Calculations on MgFe17Hg4Zn4 [P4/m, tetragonal] with r2SCAN yield a calculated band gap of 0.00 eV.

With DD-r2SCANH with spin-orbit coupling, we obtain for Ba3Ge2Si2Te [Cm] a calculated band gap of 1.54 eV.

With DD-r2SCANH with spin-orbit coupling, we obtain for MgZn3Se4 [I-42m] a calculated band gap of 3.08 eV.

Calculations on CdBe4Te5 [Pmn21] with r2SCAN+rVV10 yield a calculated band gap of 1.38 eV.

When Hg3Te2Cl2 (I213) is measured, the band gap is 3.0 eV. Calculations on Hg3Te2Cl2 [I213, cubic] with HSE06 yield a calculated band gap of 2.78 eV.

Calculations on Sr23HgSi8O40 [Pmm2, orthorhombic] with HSE06 yield a calculated band gap of 4.09 eV.

Calculations on Sc2Hf4Ta2C7O [R-3m, rhombohedral] (spin polarisation off) with r2SCAN yield a calculated band gap of 0.00 eV.

With HSE06, we obtain for NbSeS2 [P-1, triclinic] a calculated band gap of 0.57 eV.

Calculations on TaCoGe [F-43m, cubic] with r2SCAN yield a calculated band gap of 1.40 eV.

Calculations on CsLa3Ir3Si10 [Amm2, orthorhombic] with r2SCAN yield a calculated band gap of 0.00 eV.

Experimentally, Li2ZnGeS4 (Pc) has a band gap of 3.49 eV (β, monoclinic). With an optimally tuned hybrid with spin-orbit coupling, we obtain for Li2ZnGeS4 [Pc, monoclinic] a calculated band gap of 4.76 eV.

With HSE06, we obtain for KAl5O2N4 [I-4m2, tetragonal] a calculated band gap of 5.07 eV.

With r2SCAN+D4, we obtain for LaTa2W2O11Cl2 [I4/mmm, tetragonal] a calculated band gap of 0.00 eV.

Calculations on Cs2KYH6 [Fm-3m] with r2SCAN yield a calculated band gap of 3.23 eV.

Calculations on Na3TaO4 [C2/m] with HSE06 yield a calculated band gap of 6.32 eV.

Calculations on BiNbO5 [Cc, monoclinic] with r2SCAN yield a calculated band gap of 1.34 eV.

With DD-r2SCANH with spin-orbit coupling, we obtain for AgIn5Hf2(BO3)8 [P-1, triclinic] a calculated band gap of 4.48 eV.

Calculations on Ca2RuO6 [P42/mnm, tetragonal] with r2SCAN yield a calculated band gap of 0.49 eV.

Calculations on clinopyroxene zinc metasilicate [C2/c, monoclinic] with HSE06 yield a calculated band gap of 5.59 eV.

Calculations on NiCoO2 [R-3m, rhombohedral] with r2SCAN+U yield a calculated band gap of 0.00 eV.

Calculations on NaHoSnGeTe4 [P2/m, monoclinic] with HSE06 (remark: 4f levels left out) yield a calculated band gap of 1.05 eV.

With HSE06, we obtain for Li2MgHfZrN4 [P21/m, monoclinic] a calculated band gap of 2.45 eV.

With HSE06, we obtain for YAlB2O6 [C2/c, monoclinic] a calculated band gap of 7.83 eV.

Calculations on Ru2PdPt [P2/m] with r2SCAN yield a calculated band gap of 0.00 eV.